crystal	space group	theory	B_0 [GPa]
orthorhombic SnNi6Rh8Ge	Cmmm	DFT (PBEsol)	236